r2SCAN+rVV10 predicts that tetragonal (P42/nmc) ZrO2 with Mg on 6.25% of the cation sites and Nb on 12.5% of the cation sites (stress-free, one quasi-random Zr26Nb4Mg2O64 cell) (remark: this method missed its lab check) has an average clamped static dielectric constant of 54.6, a lowest principal low-frequency permittivity at constant strain, electronic plus ionic of 18.7, a middle principal static relative permittivity at fixed strain of 65.5 and a largest principal low-frequency dielectric constant, clamped (fixed strain) of 79.5.
PBEsol gives (La, Mo) co-doped monoclinic Hf₀.₅Zr₀.₅O₂ (P21/c) with 12.5% La and 6.25% Mo on the cation sites (zero pressure, one Hf₁₃Zr₁₃La₄Mo₂O₆₄ SQS) (remark: the monoclinic phase is strongly distorted) an average clamped static dielectric constant of 28.4, a lowest principal low-frequency permittivity at constant strain, electronic plus ionic of 20.2, a middle principal static relative permittivity at fixed strain of 30.7 and a largest principal low-frequency dielectric constant, clamped (fixed strain) of 34.2.
r2SCAN predicts that monoclinic (P21/c) HfO2 with Y on 12.5% of the cation sites and compensating vacancies on 3.12% of the O sites (clamped to the polar phase's (001) plane at -2% biaxial strain, in its own lowest orientation, one quasi-random Hf28Y4O62 cell) (remark: not checked against measurements) has an average clamped static dielectric constant of 16.7, a static permittivity normal to the film at fixed strain, with its long axis along the film's normal and its twofold axis in the film's plane of 15.1, a mean high-frequency relative permittivity of 4.45, a lowest principal low-frequency permittivity at constant strain, electronic plus ionic of 14.7, a middle principal static relative permittivity at fixed strain of 17.3 and a largest principal low-frequency dielectric constant, clamped (fixed strain) of 18.2.
LDA predicts that SrZrO₃ perovskite (2 Y_Sr + 1 Sr vacancy per 8 f.u.) (0 K clamped monodomain response, lowest-energy atomic arrangement found, zero-stress geometry in Pm, axes a_pc ≤ b_pc ≤ c_pc) (remark: the same calculation in r2SCAN+rVV10 missed its lab check) has an avg. static dielectric constant κ of 27.2, a total (electronic + ionic) dielectric constant along a of 29.8, a b-axis static dielectric constant of 26.8 and a static dielectric constant along c of 25.0.
r2SCAN predicts that monoclinic (P21/c) ZrO2 with Y on 12.5% of the cation sites and compensating vacancies on 3.12% of the O sites (clamped to the polar phase's (001) plane at -2% biaxial strain, in its own lowest orientation, one quasi-random Zr28Y4O62 cell) (remark: not checked against measurements) has an average clamped static dielectric constant of 18.9, a static permittivity normal to the film at fixed strain, with its long axis along the film's normal and its twofold axis in the film's plane of 16.7, a mean high-frequency relative permittivity of 4.70, a lowest principal low-frequency permittivity at constant strain, electronic plus ionic of 16.5, a middle principal static relative permittivity at fixed strain of 19.6 and a largest principal low-frequency dielectric constant, clamped (fixed strain) of 20.5.
LDA gives ZrO₂:Ho (18.8 cat%) in the monoclinic P21/c phase with compensating V_O on 4.69% of sites (zero pressure, one Zr₂₆Ho₆O₆₁ SQS) an average clamped static dielectric constant of 18.4, a lowest principal low-frequency permittivity at constant strain, electronic plus ionic of 16.4, a middle principal static relative permittivity at fixed strain of 18.8 and a largest principal low-frequency dielectric constant, clamped (fixed strain) of 20.1.
r2SCAN gives Pca2₁ Hf₀.₂₅Zr₀.₇₅O₂ with 12.5% La on cation sites, compensated by vacancies on 3.12% of O sites (zero pressure, one Zr₂₁Hf₇La₄O₆₂ SQS) (remark: the polar phase is strongly distorted) an average clamped static dielectric constant of 29.4, a low-frequency dielectric constant along [100], the long axis, at constant strain of 24.0, a static relative permittivity ε_r along the b axis at constant strain of 31.0 and a κ along the polar axis c (static, fixed strain) of 33.3.
LDA predicts that Ga/V co-doped tetragonal HfO₂ (P42/nmc) with 9.38% Ga and 9.38% V on the cation sites (zero pressure, one Hf₂₆Ga₃V₃O₆₄ SQS) (remark: the same calculation in r2SCAN+rVV10 missed its lab check; the tetragonal cell is distorted, and is tetragonal only on average) has an average clamped static dielectric constant of 30.4, a lowest principal low-frequency permittivity at constant strain, electronic plus ionic of 18.8, a middle principal static relative permittivity at fixed strain of 30.3 and a largest principal low-frequency dielectric constant, clamped (fixed strain) of 42.0.
r2SCAN+rVV10 with PBEsol's Born charges and ε∞ predicts that an anatase cell of 16 TiO₂ units in which tungsten replaces 1 of the titanium atoms and nitrogen replaces 2 of the oxygen atoms (lowest-energy arrangement found, stress-free, space group Pm, axes of the ideal anatase cell with a ≤ b, single domain at 0 K, clamped strain) (remark: this method missed its lab check) has an avg. static dielectric constant κ of 47.8, a total (electronic + ionic) dielectric constant along a of 54.3, a b-axis static dielectric constant of 61.5 and a static dielectric constant along c of 27.6.
LDA gives a (100) superlattice of anatase TiO2 and GeO2 (3 and 1 cation planes in turn, stress-free, space group Pmma, the ideal anatase cell's axes, single domain at 0 K and fixed strain) (remark: the same calculation in r2SCAN+rVV10 missed its lab check) an avg. static dielectric constant κ of 29.3, an out-of-plane static dielectric constant of 30.7, a total (electronic + ionic) dielectric constant along a of 30.7, a b-axis static dielectric constant of 36.6 and a static dielectric constant along c of 20.6.
LDA gives Pca2₁ Hf₀.₅Zr₀.₅O₂ with 12.5% Ho on cation sites, compensated by vacancies on 3.12% of O sites (zero pressure, one Hf₁₄Zr₁₄Ho₄O₆₂ SQS) an average clamped static dielectric constant of 24.9, a low-frequency dielectric constant along [100], the long axis, at constant strain of 20.9, a static relative permittivity ε_r along the b axis at constant strain of 24.9 and a κ along the polar axis c (static, fixed strain) of 28.8.
r2SCAN+rVV10 with PBEsol's Born charges and ε∞ gives a (101)-oriented TiO₂/ZrO₂ superlattice in the rutile structure (3 then 1 cation planes per repeat, cell relaxed to zero stress and then held fixed, P21/c symmetry, axes referred to ideal rutile, one domain, 0 K) (remark: this method missed its lab check; the rutile cell can't hold a distortion that may lower it; undoped rutile TiO2 comes out much too soft) an avg. static dielectric constant κ of 223, an out-of-plane static dielectric constant of 132, a total (electronic + ionic) dielectric constant along a of 160, a b-axis static dielectric constant of 311 and a static dielectric constant along c of 197.